Q: What does r2SCAN+rVV10 give for CdYRbCl6 [P-31c]?
A: The field gradient Vzz (Rb) is -1.00 ×10²¹ V/m², the field gradient's asymmetry (Rb) is 0.00, the quadrupole coupling size (Rb) is 3.23 MHz, the highest NQR line (Rb) is 1.61 MHz, the field gradient Vzz (Y) is 0.008 ×10²¹ V/m² and the field gradient's asymmetry (Y) is 0.00.

Task: estimate the r2SCAN result for MoB2O6 [C2].
Answer: field gradient Vzz (Mo) 4.31 ×10²¹ V/m², field gradient's asymmetry (Mo) 0.33, quadrupole coupling size (Mo) 2.29 MHz, highest NQR line (Mo) 0.674 MHz, field gradient Vzz (B) -1.37 ×10²¹ V/m² and field gradient's asymmetry (B) 0.59

Q: What does r2SCAN give for Zn2La3Ge2 [Immm]?
A: The field gradient Vzz (Zn) is 4.60 ×10²¹ V/m², the field gradient's asymmetry (Zn) is 0.72, the quadrupole coupling size (Zn) is 13.6 MHz, the highest NQR line (Zn) is 3.76 MHz, the field gradient Vzz (Ge) is -3.25 ×10²¹ V/m² and the field gradient's asymmetry (Ge) is 0.06.

Q: What does r2SCAN give for CoLaAs2 [Cmmm]?
A: The field gradient Vzz (Co) is -3.21 ×10²¹ V/m², the field gradient's asymmetry (Co) is 0.00, the quadrupole coupling size (Co) is 32.6 MHz and the highest NQR line (Co) is 6.99 MHz.

Q: What does r2SCAN give for WMg3O6 [R-3]?
A: The field gradient Vzz (Mg) is 1.38 ×10²¹ V/m², the field gradient's asymmetry (Mg) is 0.77, the quadrupole coupling size (Mg) is 6.65 MHz and the highest NQR line (Mg) is 1.83 MHz.

Q: What does r2SCAN give for CoSc4Se [Pnma]?
A: The field gradient Vzz (Co) is 4.64 ×10²¹ V/m², the field gradient's asymmetry (Co) is 0.31, the quadrupole coupling size (Co) is 47.1 MHz, the highest NQR line (Co) is 9.99 MHz, the field gradient Vzz (Se) is -5.52 ×10²¹ V/m² and the field gradient's asymmetry (Se) is 0.62.

Q: What does r2SCAN give for Al5Sc [Cmmm]?
A: The field gradient Vzz (Sc) is 0.06 ×10²¹ V/m², the field gradient's asymmetry (Sc) is 0.76, the quadrupole coupling size (Sc) is 0.333 MHz and the highest NQR line (Sc) is 0.067 MHz.

Q: What does r2SCAN give for Ti8C3ON3 [R-3m]?
A: The field gradient Vzz (N) is 0.34 ×10²¹ V/m², the field gradient's asymmetry (N) is 0.29, the quadrupole coupling size (N) is 0.169 MHz and the highest NQR line (N) is 0.139 MHz.